BeCd₂Hg₂S₅ [No. 44]; DFT-PBEsol; lowest zone-centre optic mode frequency (negative when imaginary): 17.54 1/cm
SrPtSb-type AsBaPt; HSE12; average volume per atom: 26 Å^3/atom
AsBiSb₂Y₄ [No. 65], -3.6% biaxial strain in (001), no Poisson relaxation; DFT-HSE06; electronic density of states near the Fermi level (within about 0.2 eV): 0.099 states/eV per atom; energy relative to the unstrained structure: 40.19 meV atom⁻¹; ⟨σ_∥⟩ (tension positive): -6.737 GPa
Hf₂N₄NbV [No. 156]; MACE-MPA-0 (machine-learned potential); ΔH_f: -1.4 eV atom⁻¹
Au₃BaGa₂ [No. 191]; DFT-PBEsol; in-plane ρ_0 × λ (⊥ c): 17.10 10⁻¹⁶ Ω m²; bulk resistivity × MFP, c direction: 7.909 10⁻¹⁶ Ω m²; isotropic Poisson ratio (VRH): 0.355; polycrystalline longitudinal sound velocity: 3.248 km/s; transverse elastic wave velocity in the polycrystal: 1.540 km/s; Debye temperature derived from elastic moduli: 186.6 K
Ga₃InP₄ [No. 160]; DFT-r2SCAN; a: 3.932 angstrom; unit-cell parameter c: 38.70 angstrom; crystal density: 4.306 g/cm^3; ⟨d_NN⟩: 2.378 angstrom
Ca2BiIO6 [R3]; LC-ωPBE; elastic constant C33: 80.66 GPa; elastic constant C44: 24.43 GPa; isotropic Poisson ratio (VRH): 0.341; polycrystalline longitudinal sound velocity: 4.252 km/s; transverse elastic wave velocity in the polycrystal: 2.091 km/s; Debye temperature derived from elastic moduli: 277.5 K
CuPSiTi [No. 129], fixed ZrCuSiP cell; DFT (LDA); electronic density of states near the Fermi level (within about 0.2 eV): 0.276 states/eV per atom